crystal  symmetry  functional  E_mix (ref. LiAlO₂ and LiGaO₂, both P41212) [meV per atom]
Li₄AlGa₃O₈  No. 5  GGA-PBE  2.458